- amorphous hydrogenated silicon carbide (a-SiC:H) containing 42 at.% hydrogen (Si$_{40}$C$_{44}$H$_{60}$ model), one N2 molecule, guest in the most stable position of one cell, its centre 2.08 Å from the nearest atom of the empty glass, nearest guest–host pair N–H at 2.01 Å: r2SCAN on r2SCAN+rVV10 geometries (remark: not checked against measurements; the glass is a bond-switching model) incorporation energy E$_{inc}$ (free-gas reference, negative means bound) 0.60 eV
- In interstitial in a-Ti$_{37}$Al$_{27}$C$_{36}$, relaxed from the largest voids, site-averaged: RPBE on r2SCAN geometries (remark: not checked against measurements; a learned potential made the glass) insertion energy relative to bulk In 1.33 eV
- Mo2N [I41/amd], interstitial W: PBEsol on r2SCAN geometries (remark: not checked against measurements; the host's order may not be its lowest; the perfect host can distort, which makes this less sure; a lower, rearranged form of the interstitial may be missing; it pushes an atom of Mo off its site) E$_{sol}$(W) vs. bulk W 6.98 eV
- nickel monoaluminide [Pm-3m], one N atom captured by the Ni monovacancy, vacancy creation plus N insertion beside 1 Ni and 4 Al, NH$_{3}$ dissociating to supply N and give off H$_{2}$, removed Ni at the pure element's chemical potential: r2SCAN+rVV10 on rescaled r2SCAN geometries (remark: not checked against measurements) E$_{sol}$ (no ZPE) 2.49 eV, solution energy with zero-point vibrational energy (ZPVE) evaluated at the r2SCAN level 2.07 eV
- pentatitanium trisilicide [P6$_{3}$/mcm], one O atom captured by the Si monovacancy, O neighboring 3 Ti, incl. Si vacancy formation, μ_O from O$_{2}$(g), μ_Si from pure Si: r2SCAN+rVV10 on rescaled r2SCAN geometries (remark: not checked against measurements; a site further from the vacancy may bind it more) E$_{sol}$ (no ZPE) -0.89 eV, solution energy with zero-point vibrational energy (ZPVE) evaluated at the r2SCAN level -0.88 eV
- Ir interstitial in a-HfSiO$_{4}$, q = +2, E$_{F}$ = E$_{g}$/2 above the VBM, average of the lowest-energy sites of all cells: r2SCAN meta-GGA (remark: not checked against measurements; a learned potential made the glass) insertion energy relative to bulk Ir 4.27 eV, E$_{sol}$ (ref. free Ir atom) -2.83 eV
- Os [P63/mmc], Mo on Os's site: RPBE on r2SCAN geometries (remark: not checked against measurements) E$_{sol}$(Mo) vs. bulk Mo -0.35 eV
- copper [Fm-3m], substitutional Ti: RPBE on r2SCAN geometries (remark: not checked against measurements) E$_{sol}$(Ti) vs. bulk Ti 0.21 eV
- an extra Pb atom in amorphous Si3N4, charge 0, mean over cells' lowest sites: DD-PBE0 on r2SCAN geometries (remark: not checked against measurements; a learned potential made the glass; the guest binds to a flaw of the glass in some cells) E$_{sol}$ (ref. free Pb atom) -0.89 eV
- TaC [Fm-3m], Zn on C's site, rich limits set by the pure elements or spontaneous vacancies, ignoring other compounds: RPBE on r2SCAN geometries (remark: not checked against measurements) solution energy of Zn under Ta-rich conditions, relative to bulk Zn 3.80 eV, solution energy of Zn under C-rich conditions, relative to bulk Zn 4.21 eV
- an extra Rh atom in amorphous Ru70Ta30, relaxed from the largest voids, mean over sites: r2SCAN meta-GGA (remark: not checked against measurements; a learned potential made the glass) insertion energy relative to bulk Rh -0.24 eV
- amorphous Si$_{2}$N$_{2}$O network, one Ne atom, guest in the most stable position of one cell, its centre 3.19 Å from the nearest atom of the empty glass, nearest guest–host pair Ne–O at 3.19 Å: PBE0-D3(BJ) on r2SCAN+rVV10 geometries (remark: not checked against measurements; a learned potential made the glass) incorporation energy E$_{inc}$ (free-gas reference, negative means bound) -0.11 eV